formula, space group, system, theory, remark, result
monoclinic Ga2O3, -, "Li_Ga–Sn_Ga center, charge 0, spin 1/2, on the Ga site with 6 O at a mean 2.00 Å and the Ga site with 6 O at a mean 2.00 Å, about C1 symmetry, nucleus: Sn with 6 O at 1.96 to 2.14 Å, part of the defect, 4.79 Å from the atom with the most spin", r2SCAN on HSE06 geometries, -, site spin magnetisation (Voronoi-cell integration) 0.000 electrons
the reaction MoCl5* → MoCl4* + Cl* on Si-terminated tetragonal MoSi2(112) precovered with 5.6 I per nm², -, 1.24 nm² cell, optB88-vdW//rev-vdW-DF2, "the same calculation in rev-vdW-DF2 missed its lab check on clean surfaces' barriers; the surface itself rearranges; the layer rearranges into a higher form than its reference, and a lower one may exist; the search may have missed a lower arrangement of the layer; it binds differently on the clean surface", ΔE_TS relative to the clean surface (gas-phase reference for both) 2.43 eV
SiO2 on the polar faces of 4H-SiC, -, "Si dangling bond (backed by three C) with Sb in place of the Si (charge +1; spin moment 1 μB; 0.5 Å into the 4H-SiC from the interface at the Si face (0001) of 4H-SiC; nearest its centre are Sb at 0.0 Å, C at 2.1 Å and C at 2.1 Å) in a stack", PBEsol on HSE06 geometries, atoms' shifts narrowly missed their lab check; one small model of the interface, "initial-state Si 2p binding energy shift due to the defect, for a single atom 3.2 Å from the defect centre 0.40 eV; initial-state Si 2p CLS due to the defect, average of 2 atoms at r = 3.3 Å from the defect center, the 3rd highest of 3 sets at that distance 0.38 eV; initial-state Si 2p binding-energy shift caused by the defect, mean over 2 atoms 3.3 Å from the defect's centre, the 2nd highest in value of 3 sorts there 0.50 eV; defect-induced Si 2p BE shift without final-state effects (one atom 3.3 Å from the defect center, maximum signed value of the 3 site types there) 0.57 eV; initial-state O 1s binding energy shift due to the defect, for a single atom 3.4 Å from the defect centre 0.48 eV"
"monoclinic (P21/c) HfO2 with La on 12.5% of the cation sites and compensating vacancies on 3.12% of the O sites, with the dopants filling adjacent cation planes in turn, normal to the polar phase's c axis", -, "stress-free, Hf28La4O62 cell", r²SCAN, not checked against measurements, average ion-clamped dielectric constant ε_∞ 4.50
reaction of Mo(NH2)Cl4 with NH3 to form Mo(NH2)2Cl3 and HCl in the gas phase, -, -, ωB97M-V//ωB97X-D3(BJ), this method missed its lab check on transition metals' reaction enthalpies, molar reaction enthalpy Δ_rH at T = 298 K 10.3 kJ/mol; ΔG of reaction at 100 °C and 1 bar 14.1 kJ/mol; ΔG of reaction at 200 °C and 1 bar 14.6 kJ/mol; ΔG of reaction at 300 °C and 1 bar 14.9 kJ/mol; ΔG of reaction at 400 °C and 1 bar 15.0 kJ/mol
MoO(CH2CHCH2)* dissociation to Mo(CH2CHCH2)* + O* at the (111) surface of molybdenum, -, -, harmonic transition-state theory on r2SCAN+rVV10//rev-vdW-DF2, the same calculation in rev-vdW-DF2 missed its lab check on barriers, "log10 k_fwd (s⁻¹) at 200 °C 4.3; log10 k_fwd (s⁻¹) at 300 °C 6.0; log10 k_fwd (s⁻¹) at 400 °C 7.1; log10 k_b (s⁻¹ per site, unit coverages) at 300 °C 7.3"
"aqueous conversion of [Zr(C3H2O4)2(OH)(H2O)2]⁻ (pentagonal bipyramidal, singlet, ligand bound by 4 carboxyl O) to [Zr(C3H2O4)(C3H3O4)(OH)2]⁻ (octahedral, singlet, ligand bound by 4 carboxyl O, protonated at carboxyl O)", -, "balanced by liquid water; ligand, in any protonation state: malonate", ωB97M-V/SMD//B3LYP-D4 with no outer waters, not checked against measurements, standard Gibbs free energy change at 25 °C 18.4 kJ/mol
pristine Cu(111), -, "one impact of a neutral 50 eV Ar atom, 75° off-normal incidence, aimed along a line 1.68 Å from one top-layer Cu atom and 0.98 Å from another, substrate temperature 0 K, at the instant of maximum force on the projectile", r2SCAN molecular dynamics, "one trajectory, not a mean", force experienced by the projectile 15.6 eV/Å; distance r from the incident particle to the nearest Cu atom 1.72 Å; depth of the incident particle beneath the highest host atom (negative when above) -1.65 Å; kinetic energy of the projectile 44.76 eV
α-quartz SiO2, P3221, "S on O's site next to Sn on Si's site, net spin 1 μB at charge +3 and 0 μB at charge +2, in a metastable form at charge +3", HSE06, it has rearranged away from the named sites; one charge is never the lowest (negative U); an unsure charge correction, ΔQ (+3/+2) 3.96 amu^½ Å; maximum atomic displacement between charge states +3 and +2 0.33 Å
"Ge(100)-(2×1)-Cl with Cl–Ge–Ge–Cl dimers, after uptake of 18.8 O per nm²", -, "removal of one surface atom as GeCl(g), 1.28 nm² surface cell", r2SCAN+rVV10, "not checked against measurements; a rebuilt layer, which a real surface needn't reach; an upper bound", "E_removal (easiest site found, any ligands from the surface) 3.47 eV"
gaseous AlMe(AsH3), -, name: (arsine)(methyl)aluminium, binary-encounter-Bethe (BEB) theory on G0W0 levels//ωB97X-D3(BJ), not checked against measurements, "k_iz (Maxwellian, T_e = 2 eV) 1.3e-15 m³/s; k_iz (Maxwellian, T_e = 3 eV) 6.8e-15 m³/s; k_iz (Maxwellian, T_e = 5 eV) 3.1e-14 m³/s; k_iz (Maxwellian, T_e = 10 eV) 1.2e-13 m³/s"
DB_As (back bonds to two Ga and one In) near the interface of Al2O3 with (110)-oriented In0.5Ga0.5As, -, "1.0 Å into the In0.5Ga0.5As from interface 1, the upper (110) face of In0.5Ga0.5As against Al2O3, total charge 0, reaction: As• + NH3 → As-NH2 + H", r2SCAN+rVV10 + transition-state theory with a kT/h prefactor, "one path at one site in one model; the released atom ends up bonded, not free; an end point may not be fully relaxed; more than one step, with one saddle converged; not checked against measurements", "log10 k_r (s⁻¹, ZPE-corrected, T = 125 °C) 4.0; log10 k_r (s⁻¹, ZPE-corrected, T = 400 °C) 7.8"